First-principles data

polar orthorhombic (Pca21) Hf0.5Zr0.5O2, stress-free, one quasi-random Hf16Zr16O64 cell by r2SCAN+rVV10 => effective CN of Hf 6.8, average bond length l$_{av}$ of Hf 2.133 Å, effective CN of Zr 6.8, average bond length l$_{av}$ of Zr 2.145 Å, effective CN of O 3.4, average bond length l$_{av}$ of O 2.138 Å
bare W(110) surface, surface W atom (bonded to 10 W, and to 2 N of the adsorbate; level with the adsorbate-free surface's top heavy atom; one of 2 alike) beside intact adsorbed N2, at a coverage of 0.88/nm² by PBEsol ΔSCF on r2SCAN+rVV10 geometries (remark: its lab check passed, but had no case like this) => W 4f7/2 binding energy (referenced to the Fermi level, calibrated to one measured line) 31.50 eV, W 4f7/2 binding energy shift relative to the substrate peak 0.11 eV
hydroxylated α-Al$_2$O$_3$(0001) surface with 15.3 bridging OH groups per nm², Si atom (in C2H6Si; bonded to 2 C, and to 2 O of the surface) of the adsorbed product of the step O-H* + O-SiMe2(NMe2)* → (O)2SiMe2* + HNMe2 (earlier: SiMe2(NMe2)2 binds at O-H and loses NMe2 as HNMe2), at a coverage of 0.73/nm² by HSE06 ΔSCF on r2SCAN+rVV10 geometries (remark: its lab check passed, but had no case like this; the product may have lower forms) => Si 2p3/2 core-electron binding energy (CEBE) from the adsorbate-free substrate's vacuum level on a scale anchored to one measured line 105.20 eV
the gas-phase reaction V(NEt2)4 + H2O → V(NEt2)3(OH) + HNEt2 by ωB97M(2)//PBE0-D3(BJ) (remark: not checked against measurements; the barrier from the reactants' complex may be much higher) => one-step enthalpic barrier at 298 K, measured from the isolated reactants 21.6 kJ mol⁻¹